First-principles data

- LaMnNiGe2 (space group I-4m2): r²SCAN spin-wave stiffness 425 meV Å², exchange stiffness A 7.6 pJ/m